First-principles data

C$_{16}$H$_{11}$ClO [P1, #1], +2.25% strain along [010], no Poisson relaxation; r2SCAN+D3(BJ); mean nearest-neighbour (NN) spacing 1.168 Å; shortest bond length from O to its first coordination sphere 1.225 Å; maximum first-shell bond length around oxygen 1.225 Å
Ba$_3$Tb$_2$O$_5$Cl$_2$ [I4/mmm, #139], under biaxial strain of +1.2% in the (110) plane; hybrid DFT (HSE06); highest spin moment of any atom 5.859 μB
AgZnGaS3 [Cm], -2% biaxial strain in the (001) plane; PET-OMAD-S (machine-learned potential); energy relative to the unstrained structure 4.750 meV per atom; average in-plane stress (σ$_{xx}$ + σ$_{yy}$)/2 (tensile > 0) -1.892 GPa
CoPt$_7$ [I4/mmm, #139]; PET-OMat-S (machine-learned potential); atomic volume 15.1 Å3/atom
Cr$_4$CoNiB$_4$ [Pmmm, #47], under biaxial strain of -1% in the (100) plane; DFT (r2SCAN); mean density of states in a window of roughly ±0.2 eV centred on E$_F$ 0.642 states/eV per atom; energy relative to the unstrained structure 2.599 meV per atom; average in-plane stress (σ$_{xx}$ + σ$_{yy}$)/2 (tensile > 0) -4.854 GPa
Sc$_4$Ag$_2$HgAl [R$\bar{3}$m, #166]; r2SCAN+SOC; E$_{form}$ -0.43 eV/atom
rock salt HfC [Fm$\bar{3}$m, #225]; DFT (r2SCAN); mean density of states in a window of roughly ±0.2 eV centred on E$_F$ 0.116 states/eV per atom
Mo3S5Te [P3m1]; rev-vdW-DF2; atomic volume 18.7 Å3/atom
Sr$_2$MgBi$_2$ [Cmc2$_1$, #36]; SevenNet-0 (machine-learned potential); atomic volume 36.3 Å3/atom
CaWSe$_4$ [P2/c, #13]; mBEEF (remark: doubtful: the gap is so narrow that the bands may be inverted); orientationally averaged effective hole mass (harmonic average) 0.501 m_e
LiMgCoPb [F-43m]; DFT (PBEsol) (remark: doubtful); highest spin moment of any atom 0.197 μB
Rb$_4$OsO$_4$ [C2/m, #12]; DFT (PBEsol); E$_{form}$ -1.29 eV/atom